AlTi2NbN4 [R3m], on the lattice of CrTi2NbN4 | TPSS | density of states within about 0.2 eV of the Fermi energy: 0.315 states/eV per atom
RuCo4NiGa2 [R-3m] | GGA-PBEsol | density of states within about 0.2 eV of the Fermi energy: 0.833 states/eV per atom | spin polarization ratio near the Fermi energy: -44.07 % | maximum local spin moment: 1.309 μB
Hf8Pt [I4/mmm] | LDA | density of states within about 0.2 eV of the Fermi energy: 1.420 states/eV per atom
Fe3Pt2Pd3 [P-4m2], cell parameters taken from Fe3Pt2Ni3 | GGA-PBEsol | density of states within about 0.2 eV of the Fermi energy: 0.939 states/eV per atom | spin polarization ratio near the Fermi energy: -24.99 % | maximum local spin moment: 2.692 μB
MgCuZn2Se4 [I-42m], +2% axial strain in the [100] direction | mBEEF (remark: doubtful: the average over energy may be far from the value at the Fermi level itself, and can even change the other way) | density of states within about 0.2 eV of the Fermi energy: 0.670 states/eV per atom
La4IrRh3Au2 [Cm], ε = +2.25% along [100], all other strain components zero | HISS+SOC | density of states within about 0.2 eV of the Fermi energy: 0.451 states/eV per atom
Y2PbSi [Amm2] | WC | density of states within about 0.2 eV of the Fermi energy: 0.525 states/eV per atom | average vF: 4.482 10⁵ m/s
Zr2Ru3IrSi2Ge [Amm2] | HSEsol (remark: doubtful: the average over energy may be far from the value at the Fermi level itself, and can even change the other way) | density of states within about 0.2 eV of the Fermi energy: 0.303 states/eV per atom
Ta3PdNi2 [P4/mmm] | rVV10 (remark: doubtful) | density of states within about 0.2 eV of the Fermi energy: 0.961 states/eV per atom
PtNO2F6 [Cmmm], +1.6% axial strain in the [010] direction | r2SCAN-L | density of states within about 0.2 eV of the Fermi energy: 0.628 states/eV per atom | spin polarization ratio near the Fermi energy: -85.31 % | maximum local spin moment: 0.411 μB
VO2 [C2/m] | r²SCAN | density of states within about 0.2 eV of the Fermi energy: 0.342 states/eV per atom | spin polarization ratio near the Fermi energy: 100 % | Hill-averaged shear modulus GH: 70.19 GPa | isotropic Young's modulus in the Voigt–Reuss–Hill (VRH) scheme: 183.2 GPa | maximum local spin moment: 1.238 μB | Voigt-Reuss-Hill Poisson ratio ν_VRH: 0.305
ZrTe3 [Cmcm], at 4.5 gigapascals | TASK | density of states within about 0.2 eV of the Fermi energy: 0.231 states/eV per atom
PbZnTe2 [P4/mmm] | GGA-PBEsol | density of states within about 0.2 eV of the Fermi energy: 0.299 states/eV per atom | average vF: 6.231 10⁵ m/s
CaPdPtGe2 [I-4m2] | GGA-PBEsol | density of states within about 0.2 eV of the Fermi energy: 0.530 states/eV per atom
Ta2In2C [R-3m] | v2-sregTM | density of states within about 0.2 eV of the Fermi energy: 0.374 states/eV per atom
TiRu7 [Fm-3m] | r²SCAN | density of states within about 0.2 eV of the Fermi energy: 1.058 states/eV per atom